At the r2SCAN meta-GGA level, BiMnF₆ (R-3) (lattice parameters set to BiRuF₆ values) shows a net magnetic moment of 0.5 μB/atom.